Crystal & Symmetry & Case & Method & Result \\
\hline
Au5In2Sb2 & P-3m1, trigonal & (11-20) facet, thickness t = 8.2 Å & DFT (PBEsol) & D(E) averaged from about 0.2 eV below to about 0.2 eV above E_F 0.489 states/eV per atom \\
Hf2S3Te & C2/m, monoclinic & nanosheet, 2-layer slab & HSE06+D3 & computed bandgap energy 0.6 eV \\